Computed values

low quartz (O2Si), Hg substituting for Si, net spin 0 μB at charge 0 and 1 μB at charge -1, in a metastable form at charge -1 by r2SCAN (remark: a lower electronic state was found; such energies were too low in their lab check) → vertical emission energy if radiative (electron capture at charge 0) 0.12 eV, vertical photoionization energy (electron release from charge -1) 5.93 eV, vertical emission energy if radiative (hole capture at charge -1) 0.68 eV, vertical photoionization energy (hole release from charge 0) 6.49 eV
wurtzite GaN, As substituting for N neighboring a vacancy on the Ga sublattice, net spin 0 μB at charge -1 and 1 μB at charge -2 by HISS (remark: the same atoms are lower as another defect; a lower electronic state was found; one charge is never the lowest (negative U); such values missed their lab check) → vertical emission energy if radiative (electron capture at charge -1) 0.20 eV, vertical photoionization energy (electron release from charge -2) 2.09 eV, vertical emission energy if radiative (hole capture at charge -2) 1.97 eV, vertical photoionization energy (hole release from charge -1) 3.86 eV
monoclinic HfO2, Ta in an interstitial position, net spin 1 μB at charge -2 and 0 μB at charge -3 by r2SCAN (remark: one charge is never the lowest (negative U); one charge would lose its carrier to a band; the host also self-traps holes; such energies were too low in their lab check) → vertical emission energy if radiative (hole capture at charge -3) 4.07 eV
beta-N4Si3, Ge substituting for N, on the N site with 3 Si neighbours at a mean 1.74 Å, net spin 1 μB at charge 0 and 0 μB at charge -1, in a metastable form at charge 0 by DD-r2SCAN (remark: one charge is never the lowest (negative U); it has rearranged away from the named sites; such values missed their lab check) → vertical emission energy if radiative (electron capture at charge 0) 2.45 eV, vertical photoionization energy (electron release from charge -1) 4.96 eV, vertical emission energy if radiative (hole capture at charge -1) 1.99 eV, vertical photoionization energy (hole release from charge 0) 4.50 eV
4H-CSi, vacancy on the Si sublattice, on the hexagonal site of Si, net spin 2 μB at charge 0 and 3 μB at charge -1, in a metastable form at charge 0 by HISS (remark: may be a broken-symmetry spin state; such values missed their lab check) → vertical emission energy if radiative (electron capture at charge 0) 1.70 eV, vertical photoionization energy (electron release from charge -1) 2.21 eV, vertical emission energy if radiative (hole capture at charge -1) 1.47 eV, vertical photoionization energy (hole release from charge 0) 1.98 eV
β-Ga2O3 (space group C2/m), vacancy of O, on the O site with 3 Ga neighbours at a mean 1.87 Å, net spin 1 μB at charge +1 and 0 μB at charge 0, in a metastable form at charge +1 by r2SCAN (remark: one charge is never the lowest (negative U); such energies were too low in their lab check) → vertical emission energy if radiative (electron capture at charge +1) 0.60 eV, vertical photoionization energy (electron release from charge 0) 2.96 eV
ordered Hf0.5Zr0.5O2 (space group #7), Y substituting for Hf, net spin 1 μB at charge 0 and 0 μB at charge -1 by DD-r2SCAN (remark: the same atoms are lower as another defect; such values missed their lab check) → vertical emission energy if radiative (electron capture at charge 0) 3.99 eV
GaInO4Zn (space group #10), N substituting for O, with its cations ordered, on the O site with 2 Ga + 2 Zn neighbours at a mean 1.99 Å, net spin 2 μB at charge +3 and 1 μB at charge +2 by HSE06 (remark: one charge is never the lowest (negative U); the spin is unsure; an unsure charge correction; such energies were too low in their lab check) → vertical emission energy if radiative (electron capture at charge +3) 0.37 eV, vertical photoionization energy (hole release from charge +3) 2.65 eV
zinc blende AlAs, Co substituting for Al, net spin 2 μB at charge 0 and 3 μB at charge -1 by HISS (remark: such values missed their lab check) → vertical emission energy if radiative (electron capture at charge 0) 1.89 eV, vertical photoionization energy (hole release from charge 0) 0.49 eV
alpha-Al2O3 (space group #167), Co in an interstitial position, net spin 3 μB at charge +2 and 2 μB at charge +1 by DD-r2SCAN (remark: such values missed their lab check) → vertical emission energy if radiative (electron capture at charge +2) 3.93 eV, vertical photoionization energy (electron release from charge +1) 6.59 eV, vertical emission energy if radiative (hole capture at charge +1) 3.56 eV, vertical photoionization energy (hole release from charge +2) 6.21 eV
wurtzite AlN, Hg substituting for Al, net spin 2 μB at charge +1 and 1 μB at charge 0 by HISS (remark: such values missed their lab check) → vertical emission energy if radiative (electron capture at charge +1) 4.95 eV, vertical photoionization energy (electron release from charge 0) 6.29 eV, vertical emission energy if radiative (hole capture at charge 0) 0.33 eV, vertical photoionization energy (hole release from charge +1) 1.67 eV
zinc blende Si0.5Ge0.5, B substituting for Ge neighboring a vacancy on the Si sublattice, an ordered alloy, net spin 1 μB at charge 0 and 2 μB at charge -1 by HISS (remark: the spin is unsure; such values missed their lab check) → vertical emission energy if radiative (electron capture at charge 0) 0.61 eV, vertical photoionization energy (electron release from charge -1) 0.91 eV, vertical emission energy if radiative (hole capture at charge -1) 0.45 eV, vertical photoionization energy (hole release from charge 0) 0.74 eV
bixbyite In2O3 (space group Ia-3), Be on In's site, on the In site with 6 O neighbours at a mean 2.19 Å, net spin 1 μB at charge 0 and 0 μB at charge -1 by r2SCAN (remark: the same atoms are lower as another defect; such energies were too low in their lab check) → vertical emission energy if radiative (electron capture at charge 0) 0.23 eV
MgO (space group Fm-3m), P on O's site, net spin 1 μB at charge 0 and 0 μB at charge -1 by HISS (remark: such values missed their lab check) → vertical emission energy if radiative (electron capture at charge 0) 2.87 eV, vertical photoionization energy (electron release from charge -1) 5.16 eV, vertical emission energy if radiative (hole capture at charge -1) 2.65 eV, vertical photoionization energy (hole release from charge 0) 4.94 eV
diamond-cubic Ge (space group Fd-3m), Se on Ge's site, net spin 1 μB at charge +1 and 0 μB at charge 0 by HSE06 (remark: such energies were too low in their lab check) → vertical emission energy if radiative (electron capture at charge +1) 0.20 eV, vertical photoionization energy (electron release from charge 0) 0.22 eV, vertical emission energy if radiative (hole capture at charge 0) 0.57 eV, vertical photoionization energy (hole release from charge +1) 0.59 eV
monoclinic O2Zr (space group #14), Hg substituting for Zr, net spin 1 μB at charge -1 and 0 μB at charge -2 by HISS (remark: one charge is never the lowest (negative U); such values missed their lab check) → vertical emission energy if radiative (electron capture at charge -1) 3.18 eV, vertical photoionization energy (electron release from charge -2) 5.35 eV
hexagonal La2O3 (space group #164), vacancy on the O sublattice, on the O site with 6 La neighbours at a mean 2.73 Å, net spin 0 μB at charge 0 and 1 μB at charge -1 by HISS (remark: one charge is never the lowest (negative U); the host also self-traps holes; such values missed their lab check) → vertical emission energy if radiative (hole capture at charge -1) 4.68 eV
diamond cubic Si, Y substitutional, net spin 0 μB at charge +1 and 1 μB at charge 0 by DD-r2SCAN (remark: such values missed their lab check) → vertical emission energy if radiative (electron capture at charge +1) 0.77 eV, vertical photoionization energy (hole release from charge +1) 0.38 eV